Calculated properties

## Mn2NiPd9 (P4/mmm)
r²SCAN results
spin polarisation at Fermi level: -45 %

## alpha-La2O9W2, W vacancy defect (VW), Wyckoff position 2i (0.22, 0.94, 0.27), at the chemical potential limit that most favours the defect
r2SCAN with HSE06 band edges results
formation energy with Fermi level at valence band top (charge +1): 4.35 eV
formation energy with Fermi level at valence band top (charge 0): 6.67 eV
formation energy with Fermi level at valence band top (charge -1): 8.02 eV
formation energy with Fermi level at valence band top (charge -2): 10.26 eV
formation energy with Fermi level at valence band top (charge -3): 12.97 eV
formation energy with Fermi level at valence band top (charge -5): 18.91 eV

## Ca3Ir2Zn3 (Pnma)
r²SCAN results
field gradient Vzz (Ir): 10.2 ×10²¹ V/m²
field gradient's asymmetry (Ir): 0.98
quadrupole coupling size (Ir): 202 MHz
highest NQR line (Ir): 116 MHz

## Au2NiSn2 (I41/amd), 197Au Mössbauer spectrum
r²SCAN results
quadrupole splitting (Au): 0.71 mm/s
field gradient Vzz (Au): 6.06 ×10²¹ V/m²
field gradient's asymmetry (Au): 0.81

## Au2Mg5Rh (Pbam)
r²SCAN results
field gradient Vzz (Au): 18.6 ×10²¹ V/m²
field gradient's asymmetry (Au): 0.01
quadrupole coupling size (Au): 246 MHz
highest NQR line (Au): 123 MHz

## AsBaS2 (P21/c)
HSE06+SOC results
undoped carriers of each sign (900 K): 1.2e+15 per cm³

## Cu2Se2SnTe2Zn (C2)
GW (G0W0@HSE06) results
calculated least direct gap: 0.82 eV

## Ni12P5 (I4/m)
r²SCAN results
lowest plasmon: 20.66 eV